{"compound": "beryllium arsenide Be3As2", "space_group": "#137", "system": "species: H2O", "method": "r2SCAN+rVV10", "−ΔE_rxn for H2O uptake [eV per molecule]": 3.87, "H2O uptake by weight in the first reaction step [%]": 5.1}
{"compound": "ZnCoSe2O6", "space_group": "#5", "system": "species: H2O", "method": "r2SCAN+U", "−ΔE_rxn for H2O uptake [eV per molecule]": 0.65, "H2O uptake by weight in the first reaction step [%]": 9.5}
{"compound": "potassium rhodium oxide K4RhO4", "space_group": "#87", "system": "species: H2O", "method": "r2SCAN", "−ΔE_rxn for H2O uptake [eV per molecule]": 1.93, "H2O uptake by weight in the first reaction step [%]": 7.4}
{"compound": "RbYO2", "space_group": "R-3m", "system": "species: H2O", "method": "r2SCAN+rVV10", "−ΔE_rxn for H2O uptake [eV per molecule]": 1.68, "H2O uptake by weight in the first reaction step [%]": 4.4}
{"compound": "P2SeSBr4", "space_group": "#1", "system": "species: H2O", "method": "r2SCAN+D4", "−ΔE_rxn for H2O uptake [eV per molecule]": 0.95, "H2O uptake by weight in the first reaction step [%]": 9.4}